Relaxed structures from a DFT study of a free-standing 1.92 nm diameter [111] nanowire of NiAl (Pm-3m); 122 atoms per repeat

They can include metastable forms, forms that only their symmetry keeps from distorting, and reference structures, such as a clean host or a free molecule. Many lattices were held, and may come from another functional.

A wire (61 Al and 61 Ni atoms), relaxed in PBEsol:
122
Lattice="4.9564 0 0 0 29.7 0 0 -14.85 25.7209" pbc="T F F"
Al 0.83 5.111 4.693
Al 2.478 7.425 4.695
Al 4.126 9.739 4.693
Al 4.148 2.812 4.87
Ni 3.313 5.137 4.903
Ni 0 7.425 4.894
Ni 1.643 9.713 4.904
Al 0.809 12.038 4.87
Ni 1.713 2.898 5.02
Ni 3.244 11.952 5.02
Al 0.83 1.509 6.773
Ni 1.649 6.266 6.825
Al 4.135 6.267 6.821
Al 0.821 8.583 6.821
Ni 3.307 8.584 6.825
Al 4.126 13.341 6.773
Ni 3.313 1.678 6.901
Ni 0.047 3.968 6.873
Al 2.513 3.97 6.876
Al 2.443 10.88 6.876
Ni 4.909 10.882 6.873
Ni 1.643 13.172 6.901
Al 2.478 0.353 8.777
Ni 1.649 2.778 8.839
Al 4.135 2.774 8.837
Ni 0 7.425 8.828
Al 2.478 7.425 8.836
Al 0.821 12.076 8.837
Ni 3.307 12.072 8.839
Al 2.478 14.497 8.777
Ni 0 0.526 8.877
Al 0.841 5.113 8.855
Ni 3.321 5.111 8.852
Ni 1.635 9.739 8.852
Al 4.116 9.737 8.855
Ni 0 14.324 8.877
Al 4.126 -0.805 10.781
Al 0.821 1.615 10.844
Ni 3.307 1.619 10.847
Ni 0 3.933 10.844
Al 2.478 3.94 10.848
Ni 0 10.917 10.844
Al 2.478 10.91 10.848
Ni 1.649 13.231 10.847
Al 4.135 13.235 10.844
Al 0.83 15.655 10.781
Ni 1.643 -0.61 10.863
Ni 1.657 6.266 10.853
Al 4.135 6.267 10.855
Al 0.821 8.583 10.855
Ni 3.3 8.584 10.853
Ni 3.313 15.46 10.863
Al 0.809 -1.801 12.86
Ni 3.244 -1.628 12.861
Al 2.443 0.514 12.86
Ni 4.909 0.512 12.86
Ni 1.635 2.797 12.86
Al 4.116 2.8 12.861
Al 0.821 5.11 12.86
Ni 3.3 5.107 12.861
Ni 0 7.425 12.86
Al 2.478 7.425 12.86
Ni 1.657 9.743 12.86
Al 4.135 9.74 12.86
Al 0.841 12.05 12.86
Ni 3.321 12.053 12.86
Ni 0.047 14.338 12.861
Al 2.513 14.336 12.86
Ni 1.713 16.478 12.86
Al 4.148 16.652 12.861
Al 4.126 -0.805 14.94
Ni 1.643 -0.61 14.858
Al 0.821 1.615 14.877
Ni 3.307 1.619 14.874
Ni 0 3.933 14.877
Al 2.478 3.94 14.873
Ni 1.657 6.266 14.868
Al 4.135 6.267 14.866
Al 0.821 8.583 14.866
Ni 3.3 8.584 14.868
Ni 0 10.917 14.877
Al 2.478 10.91 14.873
Ni 1.649 13.231 14.874
Al 4.135 13.235 14.877
Ni 3.313 15.46 14.858
Al 0.83 15.655 14.94
Ni 0 0.526 16.844
Ni 0 14.324 16.844
Al 2.478 0.353 16.943
Ni 1.649 2.778 16.882
Al 4.135 2.774 16.884
Al 0.841 5.113 16.866
Ni 3.321 5.111 16.869
Ni 0 7.425 16.893
Al 2.478 7.425 16.885
Ni 1.635 9.739 16.869
Al 4.116 9.737 16.866
Al 0.821 12.076 16.884
Ni 3.307 12.072 16.882
Al 2.478 14.497 16.943
Ni 3.313 1.678 18.82
Ni 0.047 3.968 18.848
Al 2.513 3.97 18.845
Al 2.443 10.88 18.845
Ni 4.909 10.882 18.848
Ni 1.643 13.172 18.82
Al 0.83 1.509 18.948
Ni 1.649 6.266 18.896
Al 4.135 6.267 18.9
Al 0.821 8.583 18.9
Ni 3.307 8.584 18.896
Al 4.126 13.341 18.948
Ni 1.713 2.898 20.701
Ni 3.244 11.952 20.701
Ni 3.313 5.137 20.817
Ni 0 7.425 20.827
Ni 1.643 9.713 20.818
Al 4.148 2.812 20.851
Al 0.809 12.038 20.851
Al 0.83 5.111 21.028
Al 2.478 7.425 21.026
Al 4.126 9.739 21.028

A wire (61 Al and 61 Ni atoms), relaxed in r2SCAN:
122
Lattice="4.9564 0 0 0 29.7 0 0 -14.85 25.7209" pbc="T F F"
Al 0.85 5.112 4.711
Al 2.478 7.425 4.709
Al 4.107 9.737 4.711
Al 4.175 2.823 4.89
Ni 3.336 5.145 4.911
Ni 0 7.424 4.898
Ni 1.622 9.704 4.911
Al 0.782 12.026 4.89
Ni 1.742 2.903 5.027
Ni 3.215 11.946 5.029
Al 0.85 1.524 6.783
Ni 1.664 6.27 6.835
Al 4.147 6.268 6.829
Al 0.809 8.581 6.829
Ni 3.293 8.579 6.835
Al 4.107 13.326 6.784
Ni 3.336 1.68 6.911
Ni 0.07 3.977 6.889
Al 2.535 3.973 6.882
Al 2.422 10.876 6.883
Ni 4.886 10.872 6.89
Ni 1.622 13.17 6.912
Al 2.478 0.366 8.784
Ni 1.664 2.784 8.848
Al 4.147 2.78 8.843
Ni 0 7.425 8.838
Al 2.478 7.425 8.843
Al 0.81 12.07 8.844
Ni 3.293 12.066 8.848
Al 2.478 14.484 8.785
Ni 0 0.529 8.878
Al 0.854 5.117 8.863
Ni 3.334 5.113 8.856
Ni 1.622 9.737 8.856
Al 4.102 9.733 8.863
Ni 0 14.321 8.879
Al 4.107 -0.788 10.788
Al 0.809 1.624 10.846
Ni 3.293 1.63 10.847
Ni 0 3.942 10.849
Ni 0 10.908 10.849
Ni 1.664 13.22 10.847
Al 4.147 13.226 10.846
Al 0.85 15.638 10.788
Ni 1.622 -0.599 10.859
Al 2.478 3.946 10.852
Ni 1.66 6.268 10.857
Al 4.137 6.269 10.859
Al 0.819 8.581 10.859
Ni 3.296 8.582 10.857
Al 2.478 10.904 10.852
Ni 3.335 15.449 10.86
Al 0.782 -1.778 12.86
Ni 3.215 -1.618 12.86
Al 2.422 0.522 12.86
Ni 4.886 0.531 12.86
Ni 1.622 2.801 12.86
Al 4.102 2.809 12.86
Al 0.819 5.114 12.86
Ni 3.296 5.112 12.86
Ni 0 7.425 12.861
Al 2.478 7.425 12.86
Ni 1.661 9.738 12.861
Al 4.137 9.736 12.861
Al 0.854 12.041 12.861
Ni 3.335 12.049 12.861
Ni 0.07 14.319 12.861
Al 2.535 14.328 12.861
Ni 1.741 16.468 12.861
Al 4.175 16.628 12.861
Al 4.107 -0.788 14.932
Ni 1.622 -0.599 14.861
Al 0.81 1.624 14.875
Ni 3.293 1.63 14.873
Ni 0 3.942 14.872
Al 2.478 3.946 14.869
Ni 1.661 6.269 14.864
Al 4.137 6.269 14.862
Al 0.819 8.581 14.862
Ni 3.296 8.582 14.864
Ni 0 10.908 14.872
Al 2.478 10.904 14.869
Ni 1.664 13.22 14.874
Al 4.147 13.226 14.875
Ni 3.335 15.449 14.862
Al 0.849 15.638 14.933
Ni 0 0.529 16.842
Ni 0 14.321 16.843
Al 2.478 0.366 16.936
Ni 1.664 2.784 16.873
Al 4.147 2.78 16.877
Al 0.854 5.117 16.858
Ni 3.335 5.113 16.865
Ni 0 7.425 16.883
Al 2.478 7.425 16.878
Ni 1.622 9.737 16.865
Al 4.102 9.733 16.858
Al 0.809 12.07 16.878
Ni 3.293 12.066 16.873
Al 2.478 14.484 16.937
Ni 3.335 1.68 18.809
Ni 0.07 3.978 18.831
Al 2.535 3.974 18.838
Al 2.422 10.877 18.839
Ni 4.886 10.873 18.832
Ni 1.621 13.17 18.81
Al 0.85 1.524 18.937
Ni 1.664 6.271 18.886
Al 4.147 6.269 18.892
Al 0.809 8.582 18.892
Ni 3.293 8.579 18.886
Al 4.106 13.326 18.938
Ni 1.741 2.904 20.692
Ni 3.214 11.947 20.694
Al 4.175 2.824 20.831
Ni 3.335 5.146 20.81
Ni 0 7.426 20.823
Ni 1.621 9.705 20.81
Al 0.781 12.027 20.831
Al 0.849 5.113 21.01
Al 2.478 7.425 21.012
Al 4.106 9.738 21.01
